Simulation summary

When a Re-on-B substitution (ReB) in Al₇BN₈ (#8) (ordered alloy) is calculated with DD-RSH-CAM, the closest rhenium–nitrogen distance, charge state -2 is 2.22 angstrom, the distance of the Re atom from the lattice site, charge -2 is 0.50 angstrom, the closest rhenium–nitrogen distance, charge state -4 is 2.18 angstrom and the distance of the Re atom from the lattice site, charge -4 is 0.39 angstrom.